Calculations on the gas-phase reaction SbH2(NMe2) → SbH3 + MeN=CH2 with transition-state theory on ωB97M-V//PBE0-D3(BJ) (remark: not checked against measurements) yield a log10 k_uni (s⁻¹) in the high-pressure limit at 200 °C of -18.9, a log10 k_uni (s⁻¹) in the high-pressure limit at 300 °C of -13.3 and a log10 k_uni (s⁻¹) in the high-pressure limit at 400 °C of -9.3.
Calculations on the gas-phase reaction Mo(OEt)5 → Mo(OH)(OEt)4 + C2H4 with transition-state theory on PBE0-D3(BJ) (remark: not checked against measurements) yield a log10 k_uni (s⁻¹) in the high-pressure limit at 200 °C of -13.1, a log10 k_uni (s⁻¹) in the high-pressure limit at 300 °C of -8.4 and a log10 k_uni (s⁻¹) in the high-pressure limit at 400 °C of -5.2.
Calculations on the gas-phase reaction GeH3(OH) → GeH2 + H2O with transition-state theory on CCSD(T)//PBE0-D3(BJ) (remark: not checked against measurements) yield a log10 k_uni (s⁻¹) in the high-pressure limit at 200 °C of -13.7, a log10 k_uni (s⁻¹) in the high-pressure limit at 300 °C of -8.9 and a log10 k_uni (s⁻¹) in the high-pressure limit at 400 °C of -5.6.
Calculations on the gas-phase reaction TaCl4(NHMe) → TaHCl4 + HN=CH2 with transition-state theory on ωB97M-V//PBE0-D3(BJ) (remark: not checked against measurements; the saddle lies below the separated products) yield a log10 k_uni (s⁻¹) in the high-pressure limit at 200 °C of -7.6, a log10 k_uni (s⁻¹) in the high-pressure limit at 300 °C of -4.1 and a log10 k_uni (s⁻¹) in the high-pressure limit at 400 °C of -1.5.
With transition-state theory on r2SCAN-D4//PBE0-D3(BJ), we obtain for the gas-phase reaction Ge(iBu)Cl3 → GeHCl3 + Me2C=CH2 (remark: not checked against measurements) a log10 k_uni (s⁻¹) in the high-pressure limit at 200 °C of -18.3, a log10 k_uni (s⁻¹) in the high-pressure limit at 300 °C of -12.8 and a log10 k_uni (s⁻¹) in the high-pressure limit at 400 °C of -9.0.
With transition-state theory on PBE0-D3(BJ), we obtain for the gas-phase reaction Ga(vinyl)Cl2 → GaHCl2 + C2H2 (remark: not checked against measurements) a log10 k_uni (s⁻¹) in the high-pressure limit at 200 °C of -15.2, a log10 k_uni (s⁻¹) in the high-pressure limit at 300 °C of -10.2 and a log10 k_uni (s⁻¹) in the high-pressure limit at 400 °C of -6.6.
With transition-state theory on ωB97M(2)//PBE0-D3(BJ), we obtain for the gas-phase reaction GaH2I → GaH + HI (remark: not checked against measurements) a log10 k_uni (s⁻¹) in the high-pressure limit at 200 °C of -9.6, a log10 k_uni (s⁻¹) in the high-pressure limit at 300 °C of -5.5 and a log10 k_uni (s⁻¹) in the high-pressure limit at 400 °C of -2.6.
With transition-state theory on r2SCAN-D4//PBE0-D3(BJ), we obtain for the gas-phase reaction P(NHMe)3 → PH(NHMe)2 + HN=CH2 (remark: not checked against measurements) a log10 k_uni (s⁻¹) in the high-pressure limit at 200 °C of -14.7, a log10 k_uni (s⁻¹) in the high-pressure limit at 300 °C of -9.8 and a log10 k_uni (s⁻¹) in the high-pressure limit at 400 °C of -6.4.
With transition-state theory on r2SCAN-D4//PBE0-D3(BJ), we obtain for the gas-phase reaction SeHEt → SeH2 + C2H4 (remark: not checked against measurements) a log10 k_uni (s⁻¹) in the high-pressure limit at 200 °C of -12.7, a log10 k_uni (s⁻¹) in the high-pressure limit at 300 °C of -8.2 and a log10 k_uni (s⁻¹) in the high-pressure limit at 400 °C of -5.0.
With transition-state theory on PBE0-D3(BJ), we obtain for the gas-phase reaction Si(nBu)(NMe2)3 → SiH(NMe2)3 + C4H8 (C4H8: 1-butene) (remark: not checked against measurements) a log10 k_uni (s⁻¹) in the high-pressure limit at 200 °C of -24.5, a log10 k_uni (s⁻¹) in the high-pressure limit at 300 °C of -18.0 and a log10 k_uni (s⁻¹) in the high-pressure limit at 400 °C of -13.4.
Calculations on the gas-phase reaction AlH3(NMe3) → AlH(NMe3) + H2 with transition-state theory on PBE0-D3(BJ) (remark: not checked against measurements) yield a log10 k_uni (s⁻¹) in the high-pressure limit at 200 °C of -14.4, a log10 k_uni (s⁻¹) in the high-pressure limit at 300 °C of -9.5 and a log10 k_uni (s⁻¹) in the high-pressure limit at 400 °C of -6.0.
With transition-state theory on ωB97M(2)//PBE0-D3(BJ), we obtain for the gas-phase reaction Ge2H6 → GeH(GeH3) + H2 (remark: not checked against measurements) a log10 k_uni (s⁻¹) in the high-pressure limit at 200 °C of -7.7, a log10 k_uni (s⁻¹) in the high-pressure limit at 300 °C of -3.8 and a log10 k_uni (s⁻¹) in the high-pressure limit at 400 °C of -1.0.